Calculated properties

| Compound | Space group | System | Method | Remark | Result |
|---|---|---|---|---|---|
| Al8SbAs7 | F-43m | Sn on Sb's site, an ordered alloy | HSE | a lower state may be missing; not checked against measurements | zero phonon line (electron capture at charge 0) 0.93 eV; relaxation energy (electron capture at charge 0) 0.30 eV; mean phonon energy (electron capture at charge 0) 39 meV; lower bound on the Huang Rhys factor (electron capture at charge 0) 7.7; classical barrier to nonradiative capture (electron capture at charge 0) 0.33 eV; emission peak if radiative (electron capture at charge 0) 0.63 eV |
| reactant complex of the gas-phase abstraction Al(CH3CH(CH3)O)(CH3)2 + O → Al(CH3CH(CH2)O)(CH3)2 + OH | - | on the triplet surface | ωB97M-V//ωB97X-D3(BJ) | not checked against measurements | enthalpy at 298 K relative to the separated reactants -145.9 kJ/mol |
| W(CO)6 adsorbed on the clean InP(110) surface | - | associative (non-dissociative) adsorption at 0.68 nm⁻² | ωB97M-V//r2SCAN+rVV10 | the same calculation in r2SCAN+rVV10 missed its lab check | adsorption energy (negative if bound) -0.73 eV |
| amorphous In-Ga mixed oxide with a molar In-to-Ga ratio of 1:5 | - | O atom (neighbours Ga at 1.84 Å (which has 5 O), Ga at 1.87 Å (4 O), Ga at 1.97 Å (6 O)), pristine structure from quench run 8, 1 eV line broadening, absolute energy scale set by the measured peak of ZnO | r2SCAN with half a core hole | not checked against measurements; a learned potential made the glass | peak cross-section of the O K-edge absorption (1st of 3 peaks) 1.57 Mb; peak cross-section of the O K-edge absorption (2nd of 3 peaks) 1.28 Mb; peak cross-section of the O K-edge absorption (3rd of 3 peaks) 0.49 Mb |
| gaseous SbEt3 | - | name: triethylantimony | G0W0@ωB97X-D3(BJ)//ωB97X-D3(BJ) | - | binding energy of occupied level 1 (counted from the highest, with levels of like energy grouped) 8.2 eV |
| oxidative addition reaction CoCl2 + H2O → CoH(OH)Cl2 in the gas phase | - | - | transition-state theory with Eckart tunneling on ωB97M-V//ωB97X-D3(BJ) | this method missed its lab check on rates; needs a change of spin, so may be far slower; may be far slower at low pressure; a path in another spin may be far faster | log10 of the rate constant in cm³ molecule⁻¹ s⁻¹ (100 °C, doublet path, high-pressure limit) -51.8; log10 of the rate constant in cm³ molecule⁻¹ s⁻¹ (200 °C, doublet path, high-pressure limit) -43.4; log10 of the rate constant in cm³ molecule⁻¹ s⁻¹ (300 °C, doublet path, high-pressure limit) -37.9; log10 of the rate constant in cm³ molecule⁻¹ s⁻¹ (400 °C, doublet path, high-pressure limit) -34.0 |
| amorphous 1:4:1 indium-gallium-zinc oxide | - | Ga atom (with a share of the trapped electrons; neighbours O at 1.89, 1.94 and 2.01 Å; nearest metal Ga at 2.56 Å; 1.5 Å from the defect) at an O vacancy holding one H (charge -1; as H on metal; the missing O was bonded to 3 Ga and 1 Zn; nearest metals Ga at 1.5 Å, Ga at 1.8 Å, Zn at 2.2 Å, Ga at 2.4 Å and Zn at 3.4 Å) | r²SCAN | such values missed their lab check; a learned potential made the glass; it may ionize in a larger cell; metals trap two of the electrons, and in HSE06 such forms are almost never as stable as charge +1 | quadrupole coupling C_Q of ⁷¹Ga 27.0 MHz; field-gradient asymmetry η 0.57 |
| InGaZnO4 | - | recoil event initiated on the oxygen sublattice, layered, Ga/Zn-ordered structure, axes b < a < c, bonded to 2 Ga and 2 Zn, 182-atom cell at 0 K, kicked about 3° off the line of one of its bonds, towards that neighbour, 3° from pointing at a bonded neighbour, 82° from the c axis, on a line that passes 0.1 Å from the Ga atom 1.9 Å ahead, one trajectory after a recoil of 35.7 eV | RPBE on r2SCAN geometries | not checked against measurements; may be off, as a trajectory didn't conserve energy well | potential energy over the perfect crystal's (at the trajectory's highest frame) 29.23 eV |
| Ge(100)-(2×1) with one OH and one H coadsorbed on each dimer in a non-alternating arrangement along the row | - | surface O atom (bonded to C of the adsorbate; accepting an H bond from O; 0.6 Å above the adsorbate-free surface's top heavy atom) beside reacted CO (turned into CHO2 (with OH from the slab, on Ge)), areal coverage of 0.78 per square nanometer | r2SCAN+rVV10 | other products may be lower | bond length O-C (to the adsorbate) 1.22 Å; hydrogen-bond length from H to its acceptor (accepted from O) 1.95 Å |
| clean ruthenium (10-10) surface | - | ordered monolayer of the phosphonic acid C4H11O3P (R-PO(OH)2 → RPO3H* + ½ H2, R = butyl) | optB88-vdW on rev-vdW-DF2 geometries | this kind of calculation missed its lab check | packing density with the lowest energy per molecule (out of 3.49 and 4.36) 4.36 molecules/nm² |
| AlN | - | substitutional chromium impurity at the aluminum site (CrAl), M_tot = 1 μ_B at q = +2, M_tot = 2 μ_B at q = +1 | r2SCAN + one-dimensional multiphonon theory with HSE06 coupling | depends on where the coupling is taken; such values missed their lab check badly, and real capture can be far faster | direct multiphonon capture cross-section at 300 K (hole capture at charge +1) 5.1e-24 cm² |
| β-Si3N4(0001) surface with 6.0 NH2 and 6.0 NH groups per nm² | - | B atom (in BClH3N2; bonded to N and Cl, and to N of the surface) of the adsorbed product of the step N-BCl2* + N2H4 → N-BCl(NHNH2)* + HCl (earlier: BCl3 binds at N-H and loses Cl as HCl), areal coverage of 0.67 per square nanometer | PBEsol ΔSCF on r2SCAN+rVV10 geometries | its lab check passed, but had no case like this; the product may have lower forms | core-level B 1s binding energy (from the vacuum level of the adsorbate-free surface, calibrated to one measured line) 195.19 eV |
| anatase TiO2 | - | substitutional nickel impurity at the titanium site (NiTi), M_tot = 1 μ_B at q = +1, M_tot = 0 μ_B at q = 0 | DD-r2SCAN | the same atoms are lower as another defect; a lower electronic state was found; such barriers missed their lab check, and real ones can be far lower | classical capture barrier from the configuration-coordinate curves (electron capture at charge +1) 0.61 eV |
| W interstitial in a-W64B20N16 | - | initially placed in the largest voids and relaxed, averaged over sites | r²SCAN | this method missed its lab check; a learned potential made the glass; other atoms move most in some hops; single hops understate the barrier to diffusion | barrier of the easiest single hop 2.42 eV; solution energy at the easiest hop's saddle (against bulk W) 3.17 eV |
| a parallel bilayer of MgCl2 on PtSe2 in AbC AbC stacking | - | sites lettered from the bottom, anions in capitals, strained to a common lattice | HSE06 on r2SCAN+rVV10 geometries | not checked against measurements | computed band gap 1.90 eV |
| the reaction SiBrI2* → SiI2* + Br* on Mo/Si-terminated tetragonal MoSi2(110) | - | - | RPBE//rev-vdW-DF2 | - | activation barrier from the adsorbed reactant 0.30 eV |
| GaAs(110), with one OH on each top Ga and one H on each top As | - | reaction O-H* + AlMe3 → O-AlMe2* + CH4 (first ligand exchange), 1.35 nm² cell | RPBE//r2SCAN+rVV10 | r2SCAN+rVV10 missed its lab check on barriers | activation barrier (from the adsorbed state) 0.66 eV; transition-state energy (relative to the separated reactants) 0.20 eV; reverse barrier (from the adsorbed products) 1.99 eV |
| one Pd adatom at the triangular-microfaceted B step of the Cu(111) surface | - | - | transition-state theory on PBEsol with r2SCAN+rVV10's prefactor | the same calculation in r2SCAN+rVV10 missed its lab check on barriers | rate per path of descending the step by a hop (25 °C) 0.062 s⁻¹; rate per path of descending the step by a hop (100 °C) 28 s⁻¹; rate per path of descending the step by a hop (250 °C) 31000 s⁻¹; rate per path of descending the step by a hop (400 °C) 1.5e+06 s⁻¹ |
| P on Si's site with added H near the interface of HfO2/SiO2 on Si(001) | - | depth 3.1 Å in the Si, upper (001) face against SiO2, interface 1 | HSE | one site in one model; the passivant doesn't stay bonded at the defect; not checked against measurements | binding energy (positive if bound) relative to interstitial H 6.5 Å into the Si (Fermi level at the VBM of Si) -0.34 eV; binding energy (positive if bound) relative to interstitial H 6.5 Å into the Si (Fermi level at mid-gap of Si) 0.49 eV; binding energy (positive if bound) relative to interstitial H 6.5 Å into the Si (Fermi level at the CBM of Si) 0.94 eV |
| α-cristobalite SiO2(101) with 4.9 single silanols per nm² | - | band of the O-H stretch of weakly hydrogen-bonded OH bonded to Si and Zn (one mode per cell) at the reacting site before the step Zn-O-H* + Hf(NMe2)4 → Zn-O-Hf(NMe2)3* + HNMe2 (earlier: ZnMe2 binds at O-H and loses Me as CH4, then H2O replaces the grafted group's Me with OH, releasing CH4), 1.6 nm² cell | r2SCAN+rVV10 | such values missed their lab check in r2SCAN+rVV10 | harmonic wavenumber 3673 cm-1; harmonic wavenumber with D in place of H 2676 cm-1 |
| amorphous In-Zn mixed oxide with a molar In-to-Zn ratio of 1:5 | - | O atom (bonded to 2 In and 2 Zn; 3.45 Å from the defect) at an O vacancy holding one H (charge +1; as H on metal; the missing O was bonded to 4 Zn; nearest metals Zn at 1.9 Å, Zn at 1.9 Å, Zn at 2.1 Å, Zn at 2.6 Å and Zn at 3.2 Å) | LAK on r2SCAN geometries | such values missed their lab check; a learned potential made the glass | quadrupole coupling C_Q of ¹⁷O 2.13 MHz |
| gaseous SiMe3(hfac) | - | name: (hexafluoroacetylacetonato)trimethylsilane | G0W0@ωB97X-D3(BJ)//ωB97X-D3(BJ) | not checked against measurements | binding energy of occupied level 22 (counted from the highest, with levels of like energy grouped) 20.5 eV; binding energy of occupied level 23 (counted from the highest, with levels of like energy grouped) 21.2 eV; binding energy of occupied level 24 (counted from the highest, with levels of like energy grouped) 22.2 eV; binding energy of occupied level 25 (counted from the highest, with levels of like energy grouped) 22.5 eV; binding energy of occupied level 26 (counted from the highest, with levels of like energy grouped) 23.6 eV; binding energy of occupied level 27 (counted from the highest, with levels of like energy grouped) 23.8 eV |
| amorphous In-Ga mixed oxide with a molar In-to-Ga ratio of 2:1 | - | O atom (bonded to 3 Ga; 2.67 Å from the defect) at an O vacancy holding two H (charge 0; as two H on metals; the missing O was bonded to 2 In and 2 Ga; nearest metals Ga at 2.0 Å, Ga at 2.0 Å, In at 2.6 Å, In at 2.6 Å and Ga at 3.5 Å) | r²SCAN | not checked against measurements; a learned potential made the glass; with the core hole its sign may differ | initial-state O 1s binding-energy shift (relative to its element's mean in the defect-free film) 0.24 eV; initial-state O 1s binding-energy shift (relative to the same atom without the defect) -0.18 eV |
| polar orthorhombic (Pca21) Hf0.5Zr0.5O2 with La on 6.25% of the cation sites, compensating vacancies on 1.56% of the O sites and uncompensated vacancies on 1.56% of the O sites | - | stress-free, one quasi-random Hf15Zr15La2O62 cell, uniform polarization reversal with the polar and spacer layers swapping roles | r2SCAN+rVV10 | not checked against measurements | switching barrier 61.0 meV per formula unit; energy of the reversed state relative to the start, with the dopants left in place 34.8 meV per formula unit; spontaneous polarization (half the charge switched along c) 46.8 μC/cm² |